First-principles data

r2SCAN run on orthorhombic CuIr₅Mg₆ (space group Cmmm, orthorhombic) finished: electronic density of states at the Fermi level N(E_F) = 0.47 per eV per atom
r2SCAN run on monoclinic Ga₇Ta₃ (space group C2/m, monoclinic) finished: electronic density of states at the Fermi level N(E_F) = 0.31 per eV per atom
r2SCAN run on orthorhombic Rh₃V (space group Pmmn, orthorhombic) finished: electronic density of states at the Fermi level N(E_F) = 0.85 per eV per atom
r2SCAN run on orthorhombic Al₄Au₃Eu₂Si₂ (space group Cmmm, orthorhombic) finished: electronic density of states at the Fermi level N(E_F) = 0.50 per eV per atom
r2SCAN run on orthorhombic AlFeNb (space group Amm2, orthorhombic) finished: electronic density of states at the Fermi level N(E_F) = 0.57 per eV per atom
r2SCAN run on hexagonal PdSc₆Ge₂ (space group P6̄2m, hexagonal) finished: electronic density of states at the Fermi level N(E_F) = 0.54 per eV per atom
r2SCAN+rVV10 run on monoclinic PdY₃Te₂ (space group C2/m, monoclinic) finished: electronic density of states at the Fermi level N(E_F) = 0.56 per eV per atom
r2SCAN+rVV10 run on orthorhombic BaNaAs₂ (space group Pnma, orthorhombic) finished: electronic density of states at the Fermi level N(E_F) = 0.23 per eV per atom
r2SCAN run on Mg2NbPd9 (space group P4/mmm) finished: electronic density of states at the Fermi level N(E_F) = 0.64 per eV per atom
r2SCAN run on EuCoGe3 (space group I4mm) finished: electronic density of states at the Fermi level N(E_F) = 0.52 per eV per atom
r2SCAN run on tetragonal PdHf₂Si₂ (space group P4/mbm, tetragonal) finished: electronic density of states at the Fermi level N(E_F) = 0.35 per eV per atom
r2SCAN run on Sr4Pd5As5 (space group Cmcm) finished: electronic density of states at the Fermi level N(E_F) = 0.35 per eV per atom